We ran r2SCAN+D3(BJ)-ATM on the (001) surface plane of Cu-Al compound Cu2Al [#141] (5.6 Å film) and found that its surface energy is 1.86 J m⁻².
We ran EAM (force field) on the (100) surface plane of Fe-Ni compound Fe2Ni5 [#15] (10.9 Å film) and found that its surface energy is 2.08 J m⁻².
We ran HSE06 on the (100) surface of NbPd4 [I4/m] (15.6 Å film) (remark: doubtful: it includes the strain energy of another functional's geometry) and found that its surface energy is 1.93 J m⁻².
When the (110) surface plane of Fe-Ir compound Fe4Ir [#87] (9.1 Å film) is calculated with r2SCAN (remark: doubtful: it includes the strain energy of another functional's geometry), the surface energy is 2.59 J m⁻².
When the (110) surface plane of Mg-Sc-Ni compound MgSc2Ni [#123] (6.8 Å film) is calculated with PET-OMat-S (machine-learned potential), the surface energy is 1.05 J m⁻².
We ran HISS on the (100) surface plane of lanthanum rhodium phosphide LaRh2P2 [#129] (12.5 Å film) (remark: doubtful: it includes the strain energy of another functional's geometry) and found that its surface energy is 1.03 J m⁻².
When the (100) surface plane of calcium titanium tin oxide Ca2Ti2SnO8 [#12] (10.4 Å film) is calculated with MACE-MPA-0 (machine-learned potential), the surface energy is 0.99 J m⁻².
When the (0001) surface plane of magnesium vanadium oxide Mg3V2O8 [#166] (9.1 Å film) is calculated with SevenNet-0 (machine-learned potential), the surface energy is 1.45 J m⁻².
We ran PBEsol on the (100) surface plane of Y-Pt-In compound Y2Pt2In [#127] (3.8 Å film) and found that its surface energy is 1.46 J m⁻².
When the (100) surface plane of Mg-Rh-Zn compound MgRh2Zn2 [#127] (6.9 Å film) is calculated with HSE06 (remark: doubtful: it includes the strain energy of another functional's geometry), the surface energy is 1.58 J m⁻².
When the (100) surface of ZrPd5Ag2 [I4/mmm] (6.0 Å film) is calculated with r2SCAN, the surface energy is 1.65 J m⁻².
We ran PBEsol on the (001) surface plane of Ir-Ni compound IrNi [#141] (9.3 Å film) and found that its surface energy is 3.29 J m⁻².
When the (001) surface plane of Mn-Pt-Cu compound MnPt3Cu [#63] (3.9 Å film) is calculated with PBEsol (remark: not the ground state), the surface energy is 2.31 J m⁻².
When the (110) surface plane of Er-Au compound ErAu4 [#87] (4.7 Å film) is calculated with PBEsol, the surface energy is 1.12 J m⁻².
When the (001) surface of YScO3 [Pnma] (8.1 Å film) is calculated with LDA (remark: doubtful: it includes the strain energy of another functional's geometry), the surface energy is 1.71 J m⁻².
When the (101) surface plane of Ta-V-W compound TaV2W3 [#123] (11.8 Å film) is calculated with SevenNet-l3i5 (machine-learned potential), the surface energy is 3.79 J m⁻².